First-principles data

At the rev-vdW-DF2//r²SCAN+rVV10 level, Zr(NMe2)4 adsorbed on bare MgO(100) (molecular adsorbate, areal density 0.71 nm⁻²) (remark: not checked against measurements) shows an adsorption energy, negative when adsorption is favourable of -1.46 eV.

At the RPBE-D3//r²SCAN+rVV10 level, GaMe3 adsorbed on hydroxylated α-Al2O3(1-102), with 4.1 terminal OH and 4.1 bridging OH per nm² (molecular adsorbate, areal density 0.82 nm⁻²) (remark: not checked against measurements) shows an adsorption energy, negative when adsorption is favourable of -1.04 eV.

At the RPBE//rev-vdW-DF2 level, TiBr4 adsorbed on Al-terminated Al3Ti(110) precovered with 7.1 Br per nm² (1.4 nm² cell) (remark: the same calculation in rev-vdW-DF2 missed its lab check on clean surfaces; the surface itself rearranges; the layer has a lower arrangement that the search missed; may include a further rebuilding of the surface) shows a surface binding energy of the adsorbate, E$_b$ (negative if bound) of 0.26 eV.

According to rev-vdW-DF2, Si$_3$H$_8$ adsorbed on the Si-terminated NiSi$_2$(111) surface precovered with 15.6 Si atoms/nm² (surface cell area 1.15 nm²) (remark: this method missed its lab check on clean surfaces) has a surface binding energy of the adsorbate, E$_b$ (negative if bound) of -0.45 eV and a coverage-induced change in adsorption energy from the clean surface (positive if weaker) of 0.08 eV.

According to rev-vdW-DF2//r²SCAN+rVV10, pyridine adsorbed on GaN(10-10), with one NH2 on each top Ga and one H on each top N (molecular adsorbate, areal density 1.01 nm⁻²) (remark: not checked against measurements) has an adsorption energy, negative when adsorption is favourable of -0.43 eV.

At the optB88-vdW//rev-vdW-DF2 level, Si$_2$H$_6$ on Ni/Si-terminated NiSi(111) + 1.9 Me-amd/nm² precoverage (1.54 nm² cell, Me-amd: N,N'-dimethylacetamidinate) (remark: the same calculation in rev-vdW-DF2 missed its lab check on clean surfaces; an adsorbed state may be short-lived; the search may have missed a lower arrangement of the layer) shows a surface binding energy of the adsorbate, E$_b$ (negative if bound) of -0.60 eV.

At the r²SCAN+rVV10 level, ZrCp(NMe2)3 adsorbed on bare β-Si3N4(0001) (molecular adsorbate, areal density 0.67 nm⁻²) (remark: not checked against measurements; partly dissociated, with a bond stretched by over 18%; the surface is metastable, as it has a lower form) shows an adsorption energy, negative when adsorption is favourable of -7.69 eV.

At the HSE06-D3//r²SCAN+rVV10 level, Si(100)-(2×1) with one Br on each dimer atom and adsorbed PH$_3$ (molecular adsorbate, areal density 0.85 nm⁻²) (remark: not checked against measurements) shows an adsorption energy, negative when adsorption is favourable of -0.21 eV.

At the rev-vdW-DF2 level, Mo(C$_6$H$_6$)(CO)$_3$ adsorbed on Mo(110) with an H precoverage of 11.4 nm⁻² (surface cell area 1.75 nm²) (remark: this method missed its lab check on clean surfaces) shows a surface binding energy of the adsorbate, E$_b$ (negative if bound) of -4.53 eV.

According to rev-vdW-DF2, Al(CH3)3 adsorbed on Al-terminated RuAl(100) precovered with 2.5 Me-amd per nm² (1.61 nm² cell, Me-amd: N,N'-dimethylacetamidinate) (remark: this method missed its lab check on clean surfaces) has a surface binding energy of the adsorbate, E$_b$ (negative if bound) of -1.01 eV.

At the rev-vdW-DF2 level, CH$_3$CH$_2$I(ad) on an Ir(111) slab preloaded with 1.9 C5H4Et groups per nm² (surface cell area 1.61 nm²) (remark: this method missed its lab check on clean surfaces) shows a surface binding energy of the adsorbate, E$_b$ (negative if bound) of -0.93 eV.

At the rev-vdW-DF2//r²SCAN+rVV10 level, O$_2$ on Ge(100)-(2×1) where every dimer carries one SH on one atom and one H on the other, the SH always on the same side of the row (molecular adsorbate, areal density 0.78 nm⁻²) (remark: not checked against measurements; at best metastable, as a reacted form is lower in r2SCAN+rVV10) shows an adsorption energy, negative when adsorption is favourable of -0.09 eV.